First-principles data

r2SCAN meta-GGA predicts that InAlGa2As2Sb2 (space group C2/m, monoclinic) has a mixing energy relative to GaAlAsSb and GaInAsSb in the P2/m structure of -3.254 meV/atom.